First-principles data

When Vac$_{V}$ (q = 0) in TiV$_{2}$ (Fd$\bar{3}$m) (24-atom simulation cell, Ti-rich chemical potentials) is calculated with OFR2, the ΔE$_{f}$ is 1.00 eV.